First-principles data

Carbon substituting for oxygen (C_{O}) in tetragonal Ge₃O₄ in P4₂/mbc (site 8h at 0.1 0.62 0) was studied in HSE06 hybrid DFT (remark: further charges may be stable), where its trap level E_t − E_v (0/1−) equals 1.04 eV, its trap depth E_c − E_t (0/1−) equals 2.14 eV, its trap level E_t − E_v (1−/2−) equals 1.35 eV and its trap depth E_c − E_t (1−/2−) equals 1.83 eV.

B vacancy in calcite-type InBO3 in R-3c was studied in r2SCAN with HSE06 band edges (remark: further charges may be stable), where its trap level E_t − E_v (2−/3−) equals 3.59 eV and its trap depth E_c − E_t (2−/3−) equals 1.12 eV.

Within HSE06 hybrid DFT, lithium on the platinum site (Li_{Pt}) in trigonal Li₂Pt(IO₃)₆ in P3 (remark: further charges may be stable) is found to have a trap level E_t − E_v (1−/3−) of 1.25 eV and a trap depth E_c − E_t (1−/3−) of 2.29 eV.

Within DD-RSH-CAM, the hydrogen interstitial (Hᵢ) in rhombohedral Y₃ScO₆ in R-3 (remark: further charges may be stable) is found to have a trap level E_t − E_v (1+/1−) of 4.85 eV and a trap depth E_c − E_t (1+/1−) of 2.69 eV.